crystal, system, functional, remark, initial-state Ga 1s core-level binding energy shift relative to the Ga average in the defect-free film [eV], initial-state Ga 1s core-level shift (CLS) from the same atom's binding energy in the pristine structure [eV]
amorphous InGaZnO4 quenched at 270 K/ps, "Ga atom (bonded to 4 O; 3.95 Å from the defect) at interstitial H (charge -1; as H on metal; nearest metals Ga at 1.7 Å, Ga at 1.8 Å, Ga at 2.5 Å, In at 2.8 Å and Ga at 3.2 Å)", r2SCAN, "not checked against measurements; a learned potential made the glass; usually not the lowest form at this charge; includes a lasting rearrangement of the glass; without the cell's charged background, about 0.2 eV higher per unit of positive charge; with the core hole its sign may differ", 0.28, -0.03